DFT results

DFT (PBEsol) predicts that B20 MnSi in P213 (+1% biaxial strain in the (110) plane, other dimensions held) has an average distance from each atom to its closest neighbor of 2.280 Å, a shortest Si–X distance (X in the first shell) of 2.274 Å and a largest Si–ligand distance in the first coordination shell of 2.799 Å.

DFT (PBEsol) gives monoclinic NbFe$_{2}$Co$_{8}$ in C2/m, #12 (+1.8% shear deformation between [010] and [100]) an average distance from each atom to its closest neighbor of 2.408 Å, a shortest Fe–X distance (X in the first shell) of 2.405 Å and a largest Fe–ligand distance in the first coordination shell of 2.555 Å.

r2SCAN meta-GGA gives Zr2MoSi2 in P4/mbm (+1.8% shear strain between [110] and [001]) an average distance from each atom to its closest neighbor of 2.559 Å, a shortest Si–X distance (X in the first shell) of 2.417 Å and a largest Si–ligand distance in the first coordination shell of 2.817 Å.

HSE06 hybrid DFT gives tetragonal MgZnGeSiAs$_{4}$ in I$\bar{4}$, #82 (ε = +2.4% along [110], all other strain components zero) an average distance from each atom to its closest neighbor of 2.431 Å, a shortest Si–X distance (X in the first shell) of 2.376 Å and a largest Si–ligand distance in the first coordination shell of 2.388 Å.

r2SCAN meta-GGA predicts that orthorhombic calcium zirconium selenide in Pnma, #62 (keeping the SrZrSe$_{3}$ lattice) has an average distance from each atom to its closest neighbor of 2.723 Å and an average nearest-neighbor distance at the 8-coordinate Ca site of 3.233 Å.

r2SCAN meta-GGA predicts that TaZn8 in I4/mmm (on the lattice of TaAu8) has an average distance from each atom to its closest neighbor of 2.862 Å and an average nearest-neighbor distance at the 10-coordinate Zn site of 2.872 Å.

DFT (PBEsol) predicts that cubic AgPd$_{4}$Sn in F$\bar{4}$3m, #216 (keeping the AgCu$_{4}$Sn lattice) has an average distance from each atom to its closest neighbor of 2.595 Å and an average nearest-neighbor distance at the 6-coordinate Pd site of 2.455 Å.

HSE06 hybrid DFT predicts that Ga6AlN2As5 in Cm (-3.6% uniaxial strain along [010], other dimensions held) has an average distance from each atom to its closest neighbor of 2.201 Å, a shortest Ga–X distance (X in the first shell) of 1.999 Å and a largest Ga–ligand distance in the first coordination shell of 2.429 Å.